Simulation summary

DFT-r2SCAN predicts that tetragonal P42/nmc Hf0.5Zr0.5O2 (epitaxially strained to the (001) plane of the polar phase at -2% biaxial strain, in its own lowest-energy orientation, single Hf16Zr16O64 SQS) (remark: not checked against measurements) has a theoretical band gap Eg of 4.73 eV.